Simulation summary

DFT-r2SCAN gives GdNpPO (Pmc21) a me*[001] of 0.36 mₑ, a b-axis electron effective mass of 1.7 mₑ and an electron mass parallel to the a-axis of 3.3 mₑ.
r2SCAN+rVV10 gives Tl5BrF4 (C2/m) a b-axis electron effective mass of 0.27 mₑ, a conduction-band effective mass at 14° from [101] of 0.29 mₑ and a conduction-band effective mass along the [10−1] axis of 0.46 mₑ.
r2SCAN+U predicts that BiCr2SbO8 (Cmmm) has an electron mass parallel to the a-axis of 0.50 mₑ, a b-axis electron effective mass of 0.74 mₑ and a me*[001] of 0.94 mₑ.
r2SCAN+U predicts that Ag2Ni(BO3)2 (C2/m) has an electron mass parallel to the a-axis of 1.2 mₑ and a b-axis electron effective mass of 4.9 mₑ.